Simulation summary

When SnMg₂F₆ (tin magnesium fluoride) in P-62m is calculated with r2SCAN, the directionally averaged hole effective mass (harmonic mean) is 3.021 mₑ. We ran vdW-DF-cx on Sr₂MgH₆ (strontium magnesium hydride) in P-3m1 (-1% [11-20] uniaxial strain) (remark: doubtful) and found that its directionally averaged hole effective mass (harmonic mean) is 0.781 mₑ. When Ag2GeS3 in Cc is calculated with r2SCAN, the directionally averaged hole effective mass (harmonic mean) is 0.501 mₑ. We ran r2SCAN+rVV10 on NiTa₂Cl₁₂ (nickel tantalum chloride) in P-1 (-3.6% [100] uniaxial strain) (remark: doubtful) and found that its directionally averaged hole effective mass (harmonic mean) is 3.885 mₑ. We ran r2SCAN+D3(BJ) on C₅H₃I₂N in Fmm2 (uniaxial strain ∥ [100]: +1.5%, transverse dimensions constant) and found that its directionally averaged hole effective mass (harmonic mean) is 1.046 mₑ, its E(ε) − E(0) is 0.167 meV/atom and its stress along the uniaxial loading direction (positive for tension) is 0.215 GPa. When Pb₂SnS₃ (lead tin sulfide) in Amm2 (uniaxial strain ∥ [001]: -1.5%, transverse dimensions constant) is calculated with rev-vdW-DF2 (remark: doubtful), the directionally averaged hole effective mass (harmonic mean) is 0.296 mₑ. We ran HSE06 on TiGeO4 in I-4 (+1.5% biaxial strain in the (001) plane) (remark: doubtful) and found that its directionally averaged hole effective mass (harmonic mean) is 3.034 mₑ. We ran GLLB-SC on SrO2 in C2/c (+1.5% shear strain between [010] and [001]) (remark: doubtful: the differences between the cells may be largely numerical noise or rounding) and found that its directionally averaged hole effective mass (harmonic mean) is 2.324 mₑ. When N1 Se1 in P2₁/c is calculated with rev-vdW-DF2 (remark: doubtful), the directionally averaged hole effective mass (harmonic mean) is 1.579 mₑ. When ordered Ge₀.₅Si₀.₅O₂ in C2 is calculated with PBEsol (remark: doubtful), the directionally averaged hole effective mass (harmonic mean) is 3.507 mₑ. We ran rev-vdW-DF2 on Pt1 S6 Se2 Zr3 in P3m1 (under biaxial strain of -1.5% in the (0001) plane) (remark: doubtful: the gap is so narrow that the bands may be inverted) and found that its directionally averaged hole effective mass (harmonic mean) is 1.782 mₑ. When C22H15Br2O6P in P1 is calculated with HSE06+D3(BJ) (remark: doubtful), the directionally averaged hole effective mass (harmonic mean) is 3.175 mₑ. We ran r2SCAN on C20H20S2 in P-1 (remark: doubtful) and found that its directionally averaged hole effective mass (harmonic mean) is 3.887 mₑ. When LiS in P63/mmc is calculated with vdW-DF3-opt1, the directionally averaged hole effective mass (harmonic mean) is 0.881 mₑ. When the Nb-Co-Ga-Bi compound Nb₂Co₂GaBi in I-42d is calculated with LDA, the directionally averaged hole effective mass (harmonic mean) is 0.635 mₑ. When Ba₂CdN₂ (barium cadmium nitride) in I4/mmm is calculated with GLLB-SC (remark: doubtful), the directionally averaged hole effective mass (harmonic mean) is 0.901 mₑ.